- Gd12Ru2Cu3Ag2 in Imm2: r²SCAN crystallographic density Dx 8.45 g cm⁻³, energy relative to competing phases 63 meV atom⁻¹, crystal binding energy relative to isolated atoms 4.27 eV atom⁻¹, density of states at the Fermi level 0.83 per eV per atom
- Be2C in Fm-3m: r²SCAN crystallographic density Dx 2.47 g cm⁻³, crystal binding energy relative to isolated atoms 5.36 eV atom⁻¹; vs experiment: density 2.44 g/cm³ (ceramic, true specific gravity), cohesive energy 5.12 eV per atom (cubic, atomization energy from thermochemical data at 298 K)
- orthorhombic cesium titanium sulfide (Cs2TiS4) in C222_1: r²SCAN+rVV10 magnetization M 0.00 Bohr magnetons per atom
- monoclinic thallium copper gold sulfide (Tl2CuAuS2) in C2/m: r²SCAN+rVV10 atomic volume 24.5 Å^3/atom